First-principles data

r2SCAN+rVV10 gives In-doped rocksalt Al0.67Sc0.33N with 16.7% of the cation sites substituted (unstressed, disorder represented by a single Al24Sc16In8N48 quasirandom cell) (remark: this method missed its lab check) a relative energy (wurtzite phase = 0) of 165.1 meV per formula unit.
DFT (LDA) gives zinc-blende Al0.75Sc0.25N doped with 12.5% Zn on the cation sublattice and compensated by 4.17% vacancies on the N sublattice (unstressed, disorder represented by a single Al30Sc12Zn6N46 quasirandom cell) (remark: not checked against measurements) a relative energy (wurtzite phase = 0) of 67.3 meV per formula unit.
HSE06 on r2SCAN+rVV10 geometries predicts that AlN in the NaCl (B1) structure containing 25% magnesium and 12.5% tantalum on the metal sites (unstressed, disorder represented by a single Al30Mg12Ta6N48 quasirandom cell) (remark: the same calculation in r2SCAN+rVV10 missed its lab check) has a relative energy (wurtzite phase = 0) of 103.2 meV per formula unit.
DFT (LDA) predicts that rock-salt Al0.75Sc0.25N with 12.5% Ti substitution and 4.17% compensating cation vacancies (both per cation site) (unstressed, disorder represented by a single Al28Sc12Ti6N48 quasirandom cell) (remark: the same calculation in r2SCAN+rVV10 missed its lab check) has a relative energy (wurtzite phase = 0) of -54.5 meV per formula unit.